r2SCAN+rVV10 gives an inhibitor layer of 3-hexyne (bound by hexyne → C6H9* + ½ H2) on clean copper (111) surface (1.48 nm² periodic slab model) (remark: this method missed its lab check on layers' densities and losses) a saturated surface coverage, with filling stopped when sites run out or the energy gain per further molecule is more than 0.7 eV below that of the first of 2.7 molecules per nm².